Calculated properties

| compound | symmetry | functional | r2SCAN-calculated lowest optical vibrational frequency at Γ (minus sign for imaginary modes) [cm-1] | maximum Γ-point phonon frequency ω_max (r²SCAN, no non-analytic term correction) [cm-1] | min. cell-doubling phonon freq. (r2SCAN, imaginary as negative) [cm-1] | frequency of the most unstable phonon mode from r2SCAN (negative, or 0 if all modes are stable) [cm-1] | highest phonon frequency calculated with r2SCAN [cm-1] |
|---|---|---|---|---|---|---|---|
| monoclinic KCN | C2/m, monoclinic | r2SCAN, harmonic | -100 | 2267 | -100 | -100 | 2319 |